Computed values

When tetragonal ZrTi₄N₅ (zirconium titanium nitride) (I4/mmm) is calculated with DFT-PBEsol, the elastic stiffness coefficient c33 is 589.4 GPa, the elastic stiffness coefficient c44 is 155.0 GPa, the ν (Hill average) is 0.234, the longitudinal wave velocity of the polycrystalline aggregate is 9.468 km s⁻¹, the polycrystalline shear wave velocity is 5.577 km s⁻¹ and the θ_D from the mean sound velocity is 857.3 K.
When hexagonal ScZrNi₄Al₂ intermetallic (P6̄m2) is calculated with DFT-PBEsol, the elastic stiffness coefficient c33 is 208.2 GPa, the elastic stiffness coefficient c44 is 52.90 GPa, the ν (Hill average) is 0.332, the longitudinal wave velocity of the polycrystalline aggregate is 5.940 km s⁻¹, the polycrystalline shear wave velocity is 2.982 km s⁻¹ and the θ_D from the mean sound velocity is 411.2 K.
When tetragonal Sr₄Mg₅La intermetallic (P4/mmm) is calculated with DFT-PBEsol, the elastic stiffness coefficient c33 is 32.67 GPa, the elastic stiffness coefficient c44 is 23.66 GPa, the ν (Hill average) is 0.239, the longitudinal wave velocity of the polycrystalline aggregate is 3.812 km s⁻¹, the polycrystalline shear wave velocity is 2.233 km s⁻¹ and the θ_D from the mean sound velocity is 227.7 K.
We ran DFT-PBEsol on tetragonal AlW₄ intermetallic (I4/m) and found that its elastic stiffness coefficient c33 is 427.2 GPa, its elastic stiffness coefficient c44 is 157.0 GPa, its ν (Hill average) is 0.291, its longitudinal wave velocity of the polycrystalline aggregate is 5.194 km s⁻¹, its polycrystalline shear wave velocity is 2.822 km s⁻¹ and its θ_D from the mean sound velocity is 376.2 K.
We ran DFT-r2SCAN on tetragonal Y₂BiO₂ (yttrium bismuth oxide) (I4/mmm) and found that its elastic stiffness coefficient c33 is 118.9 GPa, its elastic stiffness coefficient c44 is 22.17 GPa, its ν (Hill average) is 0.290, its longitudinal wave velocity of the polycrystalline aggregate is 4.261 km s⁻¹, its polycrystalline shear wave velocity is 2.317 km s⁻¹ and its θ_D from the mean sound velocity is 282.5 K. Experiment gives it a Debye temperature of 256 K (polycrystal, calorimetric, nominal x = 1.6 sample, low-temperature fit, specific heat).
We ran rVV10 on Hf2TaSnS8 (P3m1) and found that its elastic stiffness coefficient c33 is 43.14 GPa, its elastic stiffness coefficient c44 is 10.61 GPa and its ν (Hill average) is 0.245.
We ran DFT-HSE06 on trigonal Cs₂CeBr₆ (cesium cerium bromide) (P3̄m1) and found that its elastic stiffness coefficient c33 is 12.30 GPa, its elastic stiffness coefficient c44 is 1.28 GPa and its ν (Hill average) is 0.333.
We ran DFT-r2SCAN on trigonal HgAsP (P3m1) (remark: doubtful: it relaxed to a cell whose proportions differ from the given one's by over 8%) and found that its elastic stiffness coefficient c33 is 21.56 GPa, its elastic stiffness coefficient c44 is 2.08 GPa and its ν (Hill average) is 0.285.
We ran DFT-PBEsol on tetragonal TaV₆ intermetallic (I4/mmm) (using the TaNb₆ cell parameters) and found that its elastic stiffness coefficient c33 is 100.1 GPa, its elastic stiffness coefficient c44 is 9.34 GPa, its ν (Hill average) is 0.379, its longitudinal wave velocity of the polycrystalline aggregate is 3.515 km s⁻¹, its polycrystalline shear wave velocity is 1.554 km s⁻¹ and its θ_D from the mean sound velocity is 201.0 K.
When trigonal NbWMoS₆ (niobium tungsten molybdenum sulfide) (P3m1) is calculated with rVV10, the elastic stiffness coefficient c33 is 56.69 GPa, the elastic stiffness coefficient c44 is 14.23 GPa and the ν (Hill average) is 0.251.
We ran DFT-r2SCAN on tetragonal Ba₅CuZn₄ intermetallic (P4/mmm) and found that its elastic stiffness coefficient c33 is 38.00 GPa, its elastic stiffness coefficient c44 is 14.84 GPa, its ν (Hill average) is 0.259, its longitudinal wave velocity of the polycrystalline aggregate is 2.844 km s⁻¹, its polycrystalline shear wave velocity is 1.622 km s⁻¹ and its θ_D from the mean sound velocity is 167.1 K.
When tetragonal TaPd₈ intermetallic (I4/mmm) is calculated with DFT-PBEsol, the elastic stiffness coefficient c33 is 273.6 GPa, the elastic stiffness coefficient c44 is 110.1 GPa, the ν (Hill average) is 0.342, the longitudinal wave velocity of the polycrystalline aggregate is 4.950 km s⁻¹, the polycrystalline shear wave velocity is 2.427 km s⁻¹ and the θ_D from the mean sound velocity is 331.2 K.
When rhombohedral SrRuCuZn intermetallic (R3m) is calculated with DFT-r2SCAN, the elastic stiffness coefficient c33 is 105.2 GPa, the elastic stiffness coefficient c44 is 11.43 GPa and the ν (Hill average) is 0.319.
We ran rev-vdW-DF2 on trigonal ZrSn₂S₆ (zirconium tin sulfide) (P3̄m1) and found that its elastic stiffness coefficient c33 is 32.07 GPa, its elastic stiffness coefficient c44 is 10.35 GPa, its ν (Hill average) is 0.232 and its directionally averaged hole effective mass (harmonic mean) is 0.816 m0.
When tetragonal PbB₂S₄ (I422) is calculated with DFT-PBEsol, the elastic stiffness coefficient c33 is 159.5 GPa, the elastic stiffness coefficient c44 is 25.52 GPa, the ν (Hill average) is 0.273, the longitudinal wave velocity of the polycrystalline aggregate is 4.467 km s⁻¹, the polycrystalline shear wave velocity is 2.497 km s⁻¹ and the θ_D from the mean sound velocity is 312.1 K.
We ran DFT-PBEsol on tetragonal Hf₃GeO₈ (I4̄2m) (using the Hf₃SiO₈ cell parameters) and found that its elastic stiffness coefficient c33 is 381.1 GPa, its elastic stiffness coefficient c44 is 32.24 GPa, its ν (Hill average) is 0.371, its longitudinal wave velocity of the polycrystalline aggregate is 5.912 km s⁻¹, its polycrystalline shear wave velocity is 2.675 km s⁻¹ and its θ_D from the mean sound velocity is 410.4 K.
When tetragonal TaNbN (tantalum niobium nitride) (P4/nmm) is calculated with BEEF-vdW, the elastic stiffness coefficient c33 is 367.4 GPa, the elastic stiffness coefficient c44 is 91.29 GPa, the ν (Hill average) is 0.313, the longitudinal wave velocity of the polycrystalline aggregate is 5.747 km s⁻¹, the polycrystalline shear wave velocity is 3.001 km s⁻¹ and the θ_D from the mean sound velocity is 422.0 K.
We ran DFT-r2SCAN on tetragonal Ti₄CrMoPt₂ intermetallic (P4/mmm) (remark: doubtful: the cells may be in different spin or electronic states, so their differences needn't come from the stated change) and found that its elastic stiffness coefficient c33 is 331.6 GPa and its elastic stiffness coefficient c44 is 41.82 GPa.
We ran DFT-PBEsol on trigonal GaAl₂Sb₃ (gallium aluminum antimonide) (P3m1) and found that its elastic stiffness coefficient c33 is 103.9 GPa, its elastic stiffness coefficient c44 is 26.27 GPa, its ν (Hill average) is 0.266, its Vickers hardness predicted by an empirical model is 4.481 GPa, its longitudinal wave velocity of the polycrystalline aggregate is 4.469 km s⁻¹ and its polycrystalline shear wave velocity is 2.525 km s⁻¹.
We ran DFT-PBEsol on tetragonal Sc₂OsNi intermetallic (P4/mmm) and found that its elastic stiffness coefficient c33 is 234.2 GPa, its elastic stiffness coefficient c44 is 60.54 GPa, its ν (Hill average) is 0.293, its longitudinal wave velocity of the polycrystalline aggregate is 5.135 km s⁻¹, its polycrystalline shear wave velocity is 2.779 km s⁻¹ and its θ_D from the mean sound velocity is 369.0 K.
We ran DFT-r2SCAN on AgTaF6 (P42/mcm) and found that its elastic stiffness coefficient c33 is 51.78 GPa, its elastic stiffness coefficient c44 is 1.01 GPa and its ν (Hill average) is 0.452.
When tetragonal HfMnAg intermetallic (I4mm) is calculated with DFT-PBEsol, the elastic stiffness coefficient c33 is 153.2 GPa, the elastic stiffness coefficient c44 is 75.98 GPa and the maximum atom-resolved spin moment is 2.905 Bohr magnetons.
We ran DFT-r2SCAN on tetragonal magnesium boron nitride (P4/mmm) and found that its elastic stiffness coefficient c33 is 291.3 GPa, its elastic stiffness coefficient c44 is 27.75 GPa, its ν (Hill average) is 0.297, its longitudinal wave velocity of the polycrystalline aggregate is 8.553 km s⁻¹, its polycrystalline shear wave velocity is 4.593 km s⁻¹ and its θ_D from the mean sound velocity is 694.8 K.
When trigonal MoPd₃Si₅ (molybdenum palladium silicide) (P3m1) is calculated with DFT-r2SCAN, the elastic stiffness coefficient c33 is 192.0 GPa, the elastic stiffness coefficient c44 is 30.72 GPa, the ν (Hill average) is 0.414, the longitudinal wave velocity of the polycrystalline aggregate is 5.290 km s⁻¹, the polycrystalline shear wave velocity is 2.028 km s⁻¹ and the θ_D from the mean sound velocity is 270.9 K.